DFT results

Isopropoxodimethylaluminium adsorbed on a full inhibitor layer of acetylacetone (enol) (bound by Hacac + OH* → C5H7O2* + H2O; 3.6 per nm²) on a-Al2O3 with an OH site density of 7.2 sites/nm² (supercell area 1.11 nm², p_gas = 10 Pa) was studied in transition-state theory on r2SCAN+rVV10 (remark: not checked against measurements; one patch of a glass that a learned potential made; the slab has a lower form; with estimated vibrations), where its log10 of the equilibrium fractional coverage by the intact molecule, ignoring reactions (250 °C) equals -1.9. Within transition-state theory on r2SCAN+rVV10, MoCl5 adsorbed on a full inhibitor layer of hexafluoroacetylacetone (enol) (bound by Hhfac + NH2* → C5HO2F6* + NH3; 1.7 per nm²), less one molecule per cell, on a-Si3N4 with 4.3 NH2/nm² and 4.3 NH/nm² (supercell area 1.16 nm², p_gas = 10 Pa) (remark: not checked against measurements; one patch of a glass that a learned potential made; the slab has a lower form; with estimated vibrations) is found to have a log10 of the equilibrium fractional coverage by the intact molecule, ignoring reactions (400 °C) of -4.5. Within transition-state theory on optB88-vdW//r2SCAN+rVV10, MoCl5 adsorbed on a full inhibitor layer of butanethiol (bound by BuSH → C4H9S* + ½ H2; 5.7 per nm²) on clean Ru(0001) (supercell area 1.57 nm², p_gas = 10 Pa) (remark: not checked against measurements; each molecule is taken to wait as the bound ion; the adsorbed precursor is ionized, so this holds only at about one per cell; with estimated vibrations) is found to have a log10 of the equilibrium fractional coverage by the intact molecule, ignoring reactions (400 °C) of -2.3. (ethylcyclopentadienyl)(pyrrolyl)ruthenium adsorbed on amorphous SiO2 with 4.1 OH per nm² (1.45 nm² cell, gas at 10 Pa) was studied in transition-state theory on r2SCAN+rVV10 (remark: not checked against measurements; one patch of a glass that a learned potential made; the slab has a lower form), where its log10 of the equilibrium fractional coverage by the intact molecule, ignoring reactions (250 °C) equals -1.1. Tetrakis(dimethylamido)titanium adsorbed on clean W(110) (supercell area 1.13 nm², p_gas = 10 Pa) was studied in transition-state theory on r2SCAN+rVV10, where its log10 of the equilibrium fractional coverage by the intact molecule, ignoring reactions (250 °C) equals 0.0. Bis(cyclopentadienyl)ruthenium adsorbed on a full inhibitor layer of pyridine (bound by pyridine → C5H4N* + ½ H2; 4.5 per nm²), less one molecule per cell, on bare TiN(100) (1.78 nm² cell, gas at 10 Pa) was studied in transition-state theory on r2SCAN+rVV10 (remark: not checked against measurements; with estimated vibrations), where its log10 of the equilibrium fractional coverage by the intact molecule, ignoring reactions (250 °C) equals -7.4.